First-principles data

According to DFT (r2SCAN), the a-SiO$_{2}$/a-HfO$_{2}$ interface with Sr–Mo oxide interlayer (cation ratio 75:25) (remark: a learned potential made the glass) has a threshold shift of -0.851 V, an added thickness of 2.97 Å and an energy per cation from its crystalline oxide of -1.02 eV.